Calculated properties

According to HSE06, neutral Ti_Nb in Hf2NbTi2C5 (R-3m, no. 166) (relative to the pure elements, supercell of 40 atoms) (remark: doubtful: it includes the strain energy of another functional's geometry) has a defect formation energy of -0.5 eV.
At the r2SCAN level, Y2MnIr4Si3 (P-4m2, no. 115) (remark: not the ground state) shows a density of states within about 0.4 eV of the Fermi level of 0.493 states/eV per atom, a spin polarisation near the Fermi level of -6.18 % and a largest spin moment on one atom of 3.641 μB.
According to r²SCAN+D3(BJ), the (100) surface plane of HfPt3Pd4 (Immm, no. 71) (9.8 Å thick layer) has a surface energy of 2.5 J/m².
At the optB88-vdW level, Se_Br in HfVBr6 (P-31m, no. 162) (site fraction 1/18) shows a net spin moment of the cell of 8 μB and a largest spin moment on one atom of 2.554 μB.
At the PBEsol level, Zr4ZnGaC2 (P-6m2, no. 187) shows a density of states within about 0.2 eV of the Fermi level of 0.628 states/eV per atom, a shear modulus (Hill average) of 36.51 GPa, a Young's modulus (Hill average) of 99.82 GPa, an elastic constant C11 of 247.9 GPa, an elastic constant C12 of 93.59 GPa and an elastic constant C13 of 64.40 GPa.
According to MACE-MPA-0 (machine-learned potential), Y5RuAg4 (P4/mmm) has a volume of 23 Å³ per atom.
At the PBEsol level, the (001) surface plane of ScAu4 (I4/m, no. 87) (8.1 Å thick layer) shows a surface energy of 1.6 J/m².
At the HISS level, the (010) surface of In3Ga2P3Sb2 (Cm) (6.3 Å film) (remark: doubtful: it includes the strain energy of another functional's geometry) shows a surface energy of 0.7 J/m².
According to r2SCAN, ordered Mg0.75Zn0.25Se0.625S0.125Te0.25 (Fmm2, no. 42) (remark: doubtful) has a hole mass (harmonic mean over directions) of 0.708 m_e.
According to PBEsol, the (110) surface of SmRh (Pm-3m) (7.2 Å film) has a net moment of 2.7 μB per atom.
At the LDA level, the (001) surface plane of Pd4Au2Cu5 (C2/m, no. 12) (11.6 Å thick layer) shows a density of states within about 0.2 eV of the Fermi level of 0.359 states/eV per atom.
At the HSEsol level, Al_In in ordered In0.5Ga0.5Sb (Pmc21, no. 26) (site fraction 1/8) shows a computed widest gap near the Fermi level of 0.473 eV and a computed gap between filled and empty levels of 0.473 eV. In the lab, undoped In0.5Ga0.5Sb (alloy, F-43m) shows a band gap of 0.34 eV.
At the LDA level, the (010) surface plane of MnAlSi (Pnma, no. 62) (9.1 Å thick layer) shows a computed band gap of 0.0 eV.
According to HSE06, neutral V_Se (site 3 of 6) in CdHg2Zn3Se6 (Pmm2, no. 25) (calculated in a cell of 24 atoms) has a computed widest gap near the Fermi level of 1.655 eV and a computed gap between filled and empty levels of 1.655 eV.
According to PBEsol, the (100) surface plane of Ta2VSi2 (P4/mbm, no. 127) (9.7 Å thick layer) has a density of states within about 0.2 eV of the Fermi level of 0.725 states/eV per atom.
At the rev-vdW-DF2 level, a 2D sheet of AlCl3 (aluminum trichloride) (R-3, no. 148) (4 ML) shows a computed smallest direct gap of 5.573 eV.
According to HSE06, MgHfPtZn (F-43m, no. 216) has a computed band gap of 0.0 eV.
At the rev-vdW-DF2 level, Ta substituting for W (site 1 of 2) in W3O8 (P2/c) (1 in 12) shows a density of states within about 0.4 eV of the Fermi level of 0.388 states/eV per atom.
According to PBEsol, neutral In_i in Zr2ZnIn (P4/mmm, no. 123) (calculated in a cell of 32 atoms) (remark: doubtful: a label or description may not fit the structure that was computed) has a density of states within about 0.4 eV of the Fermi level of 0.750 states/eV per atom.
According to PBEsol+DMFT, Cr_Mn in TaMnIrRh (I-4m2, no. 119) (site fraction 1/8) has a largest lasting moment of a d shell in the paramagnet of 3.068 μB and a largest instantaneous moment of a d shell of 3.356 μB.
According to r2SCAN, NiHfAs2 (P4/nmm) has an energy of formation of -0.7 eV per atom.
According to TM, NpI3 (neptunium triiodide) (Cmcm, no. 63) has a largest spin moment on one atom of 3.957 μB.
At the rVV10 level, Ga_Sn (next to 6 S) in WSnS3Se (Pmm2, no. 25) (12.5% Ga substitution) shows a density of states within about 0.4 eV of the Fermi level of 0.375 states/eV per atom.
At the HSE06 level, Mg6CuGaO8 (P4/mmm) shows a density of states within about 0.4 eV of the Fermi level of 0.014 states/eV per atom.
At the PBEsol level, neutral V_N (site 1 of 5) in Hf2Nb4CN5 (P3m1, no. 156) (calculated in a cell of 48 atoms) shows a density of states within about 0.4 eV of the Fermi level of 0.340 states/eV per atom.
At the HSE06 level, Bi_Nb (site 1 of 2) in TaNb2N3 (P-3m1, no. 164) (site fraction 1/16) shows a substitution energy of 7.5 eV.
At the HSE06 level, neutral V_Ga (next to 1 As and 3 P) in Ga6P5As (P2, no. 3) (relative to the pure elements, supercell of 24 atoms) (remark: doubtful: it includes the strain energy of another functional's geometry) shows a defect formation energy of 4.9 eV.
According to rev-vdW-DF2, a vanadium dopant on a Cr site in Cr2AlB2 (Cmmm, no. 65) (10% V substitution) has a density of states within about 0.4 eV of the Fermi level of 0.652 states/eV per atom.
At the HSE06 level, the (10-10) surface of Zr2N (P-3m1) (14.1 Å film) shows a computed band gap of 0.0 eV.
At the HSE06 level, the (100) surface of Cu2CdSiS4 (I-42m) (5.4 Å film) shows a mean distance to the nearest neighbour of 2.178 Å, a distance between the film's outermost nuclei of 5.266 Å and a shortest distance between two atoms of 2.053 Å.
According to r²SCAN+SOC, the (100) surface plane of CaPt2GeSi (P4/nmm, no. 129) (8.5 Å thick layer) has a surface energy of 1.0 J/m².
According to r2SCAN, the (010) surface plane of ordered In0.6Al0.4P0.8As0.2 (Imm2, no. 44) (6.1 Å thick layer) has an electron affinity of 4.9 eV.